DFT results

Task: estimate the DFT-PBEsol result for rhombohedral CuGePS (space group R3m).
Answer: softest optical mode frequency at q = 0 (negative if unstable) 71.55 cm^-1, mean phonon thermal conductivity κ$_{ph}$ at a temperature of 300 K 22.72 W m-1 K-1, κ$_{lat}$ ⊥ c at 300 K 23.28 W m-1 K-1 and κ$_{l}$,avg (300 K, no isotope scattering) 23.82 W m-1 K-1

Task: estimate the SevenNet-0 (machine-learned potential) result for Ta4RhAu3 (space group I4/mmm) (remark: doubtful: it relaxed to a cell whose proportions differ from the given one's by over 8%).
Answer: softest optical mode frequency at q = 0 (negative if unstable) 11.91 cm^-1

As measured, unstrained Ca2SiO4 (β (larnite), P21/c) has a refractive index of 1.715 (at 589 nm).
Task: estimate the DFT-r2SCAN result for K2NiF4-type Ca$_{2}$SiO$_{4}$ (space group I4/mmm) ((100) biaxial strain, ε = +2%).
Answer: softest optical mode frequency at q = 0 (negative if unstable) 190.7 cm^-1, average high-frequency dielectric constant 3.497 and directionally averaged long-wavelength refractive index 1.870

Q: What does DFT-r2SCAN give for orthorhombic Ag$_{2}$O$_{3}$ (space group Fdd2)?
A: The softest optical mode frequency at q = 0 (negative if unstable) is 107.8 cm^-1, the mean phonon thermal conductivity κ$_{ph}$ at a temperature of 300 K is 24.35 W m-1 K-1 and the κ$_{l}$,avg (300 K, no isotope scattering) is 24.78 W m-1 K-1.

Q: What does HSE12s give for trigonal Ru$_{2}$NiAl$_{3}$ (space group P$\bar{3}$m1) (at a pressure of 5 GPa)?
A: The softest optical mode frequency at q = 0 (negative if unstable) is 217.5 cm^-1.

Q: What does DFT-HSE06 give for tetragonal ordered GaP$_{0.2}$As$_{0.8}$ (space group I$\bar{4}$m2) ((001) biaxial strain, ε = -1.6%)?
A: The softest optical mode frequency at q = 0 (negative if unstable) is 64.39 cm^-1.

Task: estimate the DFT-PBEsol result for Nb4B2SnSe (space group P-6m2) (on the lattice of Nb4B2SnS).
Answer: softest optical mode frequency at q = 0 (negative if unstable) 99.11 cm^-1

Q: What does DFT-HSE06 give for MgMoN2 (space group P63/mmc)?
A: The softest optical mode frequency at q = 0 (negative if unstable) is 124.1 cm^-1.

Q: What does GFN1-xTB (tight binding) give for orthorhombic ordered Si$_{0.5}$Ge$_{0.5}$ (space group Amm2) (strained +3% in shear between [100] and [001])?
A: The softest optical mode frequency at q = 0 (negative if unstable) is 60.22 cm^-1.

Task: estimate the DFT-PBEsol result for V4CN3 (space group Pmm2).
Answer: softest optical mode frequency at q = 0 (negative if unstable) 274.7 cm^-1, electron-phonon coupling strength λ 0.286 and electron mean free path λ (300 K) 5.359 nm

In the lab, AlN (P63mc) shows a thermal conductivity of 260 W/(m K) (ceramic, >99.8% purity), a thermal conductivity of 170 W/(m K) (manufacturer's data) and a thermal conductivity of 285 W/(m K) (300 K).
Q: What does DFT-r2SCAN give for tetragonal AlN (space group P4$_{2}$/mnm)?
A: The softest optical mode frequency at q = 0 (negative if unstable) is 129.8 cm^-1, the mean phonon thermal conductivity κ$_{ph}$ at a temperature of 300 K is 248.4 W m-1 K-1, the κ$_{lat}$ ⊥ c at 300 K is 214.9 W m-1 K-1, the c-axis phonon thermal conductivity κ$_{ph}$ at T = 300 K is 315.6 W m-1 K-1 and the κ$_{l}$,avg (300 K, no isotope scattering) is 248.7 W m-1 K-1.

Task: estimate the GAM result for cubic NbOsSb (space group F$\bar{4}$3m).
Answer: softest optical mode frequency at q = 0 (negative if unstable) 184.0 cm^-1

Q: What does DFT-PBEsol give for tetragonal IrWO$_{5}$ (space group I4mm)?
A: The softest optical mode frequency at q = 0 (negative if unstable) is -30.88 cm^-1.

Task: estimate the DFT-r2SCAN result for FeGe2 (space group I4/mcm) (at 9 GPa).
Answer: softest optical mode frequency at q = 0 (negative if unstable) 150.6 cm^-1

Task: estimate the DFT-PBEsol result for tetragonal VMo$_{5}$Ge$_{2}$ (space group P$\bar{4}$m2).
Answer: softest optical mode frequency at q = 0 (negative if unstable) 146.1 cm^-1, e-ph resistivity at 300 K (I ∥ ab) 20.05 micro-ohm cm, e-ph resistivity at 300 K (I ∥ c) 21.26 micro-ohm cm, electron-phonon coupling strength λ 0.470 and electron mean free path λ (300 K) 5.392 nm

Q: What does MACE-MPA-0 (machine-learned potential) give for tetragonal CdZn$_{2}$STe$_{2}$ (space group I$\bar{4}$m2) (+3% [001] uniaxial strain, lateral dimensions fixed)?
A: The softest optical mode frequency at q = 0 (negative if unstable) is 38.16 cm^-1.